Relaxed structures from a DFT study of the reaction SiCl4(g) + H* → SiCl3* + HCl(g) (exchange with a surface group; the two bonds swap partners) at a surface Sn atom next to Ge on H-covered Ge(001)-2×1

They can include metastable forms and reference structures, such as a clean host or a free molecule. Learned potentials proposed many of the starting structures, and made any amorphous part.

A slab (Cl3Ge111H47SiSn), relaxed in r2SCAN+rVV10 with the first 64 atoms held:
163
Lattice="16.001 0 0 0 16.001 0 0 0 25" pbc="T T F"
H 2 0.829 6
H 6 0.829 6
H 10.001 0.829 6
H 14.001 0.829 6
H 2 3.171 6
H 6 3.171 6
H 10.001 3.171 6
H 14.001 3.171 6
H 2 4.829 6
H 6 4.829 6
H 10.001 4.829 6
H 14.001 4.829 6
H 2 7.171 6
H 6 7.171 6
H 10.001 7.171 6
H 14.001 7.171 6
H 2 8.83 6
H 6 8.83 6
H 10.001 8.83 6
H 14.001 8.83 6
H 2 11.172 6
H 6 11.172 6
H 10.001 11.172 6
H 14.001 11.172 6
H 2 12.83 6
H 6 12.83 6
H 10.001 12.83 6
H 14.001 12.83 6
H 2 15.172 6
H 6 15.172 6
H 10.001 15.172 6
H 14.001 15.172 6
Ge 2 2 7
Ge 6 2 7
Ge 10.001 2 7
Ge 14.001 2 7
Ge 2 6 7
Ge 6 6 7
Ge 10.001 6 7
Ge 14.001 6 7
Ge 2 10.001 7
Ge 6 10.001 7
Ge 10.001 10.001 7
Ge 14.001 10.001 7
Ge 2 14.001 7
Ge 6 14.001 7
Ge 10.001 14.001 7
Ge 14.001 14.001 7
Ge 0 2 8.414
Ge 4 2 8.414
Ge 8.001 2 8.414
Ge 12.001 2 8.414
Ge 0 6 8.414
Ge 4 6 8.414
Ge 8.001 6 8.414
Ge 12.001 6 8.414
Ge 0 10.001 8.414
Ge 4 10.001 8.414
Ge 8.001 10.001 8.414
Ge 12.001 10.001 8.414
Ge 0 14.001 8.414
Ge 4 14.001 8.414
Ge 8.001 14.001 8.414
Ge 12.001 14.001 8.414
Ge 4.031 0 9.821
Ge 7.969 0 9.822
Ge 12.036 0 9.819
Ge 15.972 0 9.822
Ge 4.027 3.998 9.818
Ge 7.972 4.002 9.826
Ge 12.031 4 9.822
Ge 15.971 3.999 9.821
Ge 4.031 8 9.825
Ge 7.967 8.001 9.825
Ge 12.027 8 9.828
Ge 15.969 8.001 9.824
Ge 4.027 12.003 9.818
Ge 7.972 12 9.825
Ge 12.033 12.001 9.821
Ge 15.972 12.001 9.821
Ge 10.005 0 11.141
Ge 1.999 3.999 11.15
Ge 2.001 -0.001 11.151
Ge 10.004 4.007 11.157
Ge 1.999 8.001 11.153
Ge 9.994 8.001 11.161
Ge 2.001 11.999 11.151
Ge 10.006 11.997 11.154
Ge 5.998 0 11.318
Ge 14.003 0 11.318
Ge 5.993 3.993 11.312
Ge 14.002 3.996 11.315
Ge 6 8.001 11.327
Ge 13.999 8 11.323
Ge 5.993 12.008 11.312
Ge 14.003 12.004 11.315
Ge 2.001 2 12.514
Ge 10.005 1.997 12.507
Ge 1.998 5.998 12.514
Ge 9.997 6.005 12.535
Ge 2.002 10.001 12.518
Ge 10.001 9.999 12.529
Ge 2.002 14 12.514
Ge 10.005 14.005 12.507
Ge 5.998 1.997 12.782
Ge 14.004 1.999 12.781
Ge 5.978 5.986 12.775
Ge 14.003 5.992 12.778
Ge 5.979 10.015 12.776
Ge 14.005 10.008 12.777
Ge 5.998 14.003 12.782
Ge 14.004 14.002 12.78
Ge 0.119 1.999 14.073
Ge 3.882 1.999 14.076
Ge 8.121 1.978 14.061
Ge 11.886 1.996 14.068
Ge 8.085 5.919 14.062
Ge 0.114 5.996 14.07
Ge 3.874 5.998 14.081
Ge 11.894 5.992 14.082
Ge 0.116 10.003 14.071
Ge 3.877 9.999 14.088
Ge 11.896 10.009 14.08
Ge 8.09 10.083 14.054
Ge 0.119 14 14.073
Ge 3.882 13.999 14.076
Ge 8.121 14.023 14.062
Ge 11.886 14.005 14.068
Ge 0.752 -0.001 15.334
Ge 3.247 -0.001 15.336
Ge 8.758 0 15.331
Ge 11.252 -0.001 15.333
Ge 0.751 3.999 15.335
Ge 3.246 3.997 15.341
Ge 8.752 3.952 15.334
Ge 11.247 3.989 15.337
Ge 0.742 7.999 15.327
Ge 3.236 7.996 15.343
Ge 0.75 12.001 15.336
Ge 3.246 12.002 15.343
Ge 8.755 12.047 15.331
Ge 11.249 12.012 15.335
Ge 11.402 8.002 15.393
Sn 8.733 8.004 15.494
H 0.215 -0.001 16.775
H 3.782 0 16.778
H 8.215 0 16.77
H 11.789 0 16.775
H 0.21 3.997 16.775
H 3.782 3.999 16.782
H 8.214 3.957 16.773
H 11.779 3.985 16.78
H 0.202 7.998 16.768
H 3.743 7.987 16.791
H 12.051 8.003 16.786
H 0.209 12.002 16.776
H 3.779 12.007 16.786
H 8.22 12.037 16.771
H 11.78 12.016 16.779
Si 7.479 8.077 17.739
Cl 6.198 9.687 17.749
Cl 6.327 6.391 17.97
Cl 8.697 8.243 19.377
